First-principles data

At the r2SCAN+rVV10 level, Pd2S (Immm) shows a magnetic moment per atom of 0.00 Bohr magnetons per atom. According to r²SCAN, MgHfMn2 (P3) has a magnetic moment per atom of 0.00 Bohr magnetons per atom.